Simulation summary

VN [P-6m2, No. 187], Co diffusion via vacancies, on the V sublattice, in a pair with one V vacancy / optB86b-vdW on r2SCAN geometries (remark: the same calculation in r2SCAN missed its lab check) / activation energy of diffusion at a fixed vacancy concentration 2.02 eV
CuAl2 [I4/mcm, No. 140], Mo diffusion via vacancies, substitutional on the Al site, paired with V_Al / optB86b-vdW on r2SCAN geometries (remark: the same calculation in r2SCAN missed its lab check) / activation energy of diffusion at a fixed vacancy concentration 0.79 eV
RuAl [Pm-3m, No. 221], Ni diffusion via vacancies, substitutional on the Al site, paired with V_Al / RPBE on r2SCAN geometries (remark: the same calculation in r2SCAN missed its lab check; a lower, disordered structure isn't counted; an upper bound; the vacancy wasn't relaxed in its final electronic state) / activation energy of diffusion at a fixed vacancy concentration 2.87 eV
RuTi [Pm-3m, No. 221], Mo diffusion via vacancies, substitutional on the Ti site, paired with V_Ti / PBEsol on r2SCAN geometries (remark: the same calculation in r2SCAN missed its lab check) / activation energy of diffusion at a fixed vacancy concentration 3.06 eV
TiN [Fm-3m, No. 225], Mn diffusion via vacancies, substitutional on the N site, paired with V_N / r²SCAN (remark: this method missed its lab check) / activation energy of diffusion at a fixed vacancy concentration 2.31 eV
MoSi2 [I4/mmm], Zn migration by the vacancy mechanism, on Si's site, paired with a vacancy of Si / optB86b-vdW on r2SCAN geometries (remark: the same calculation in r2SCAN missed its lab check; may not be converged with the cell's size) / activation energy of diffusion at a fixed vacancy concentration 0.83 eV
TaN [P-6m2, No. 187], Al diffusion via vacancies, substitutional on the N site, paired with V_N / r²SCAN (remark: this method missed its lab check; may not be converged with the cell's size; an upper bound) / activation energy of diffusion at a fixed vacancy concentration 3.32 eV
Ti2N [P42/mnm, No. 136], Cu diffusion via vacancies, substitutional on the Ti site, paired with V_Ti / PBEsol on r2SCAN geometries (remark: the same calculation in r2SCAN missed its lab check) / activation energy of diffusion at a fixed vacancy concentration 1.90 eV
Ta2N [P-31m], Mo migration by the vacancy mechanism, on Ta's site, paired with a vacancy of Ta / r²SCAN (remark: this method missed its lab check) / activation energy of diffusion at a fixed vacancy concentration 3.39 eV
ZrN [Fm-3m, No. 225], Co diffusion via vacancies, substitutional on the Zr site, paired with V_Zr / PBEsol on r2SCAN geometries (remark: the same calculation in r2SCAN missed its lab check) / activation energy of diffusion at a fixed vacancy concentration 2.53 eV
NiAl [Pm-3m, No. 221], Rh diffusion via vacancies, substitutional on the Al site, paired with V_Al / RPBE on r2SCAN geometries (remark: the same calculation in r2SCAN missed its lab check; a lower, disordered structure isn't counted; an upper bound) / activation energy of diffusion at a fixed vacancy concentration 1.66 eV
NbN [P-6m2, No. 187], Mo diffusion via vacancies, substitutional on the Nb site, paired with V_Nb / PBEsol on r2SCAN geometries (remark: the same calculation in r2SCAN missed its lab check) / activation energy of diffusion at a fixed vacancy concentration 3.20 eV